Simulation summary

Compound	Symmetry	Theory	Remark	Formation energy per atom [eV atom⁻¹]
Y3Cu2In3	P-62m	OFR2	doubtful: it includes the strain energy of another functional's geometry	-0.47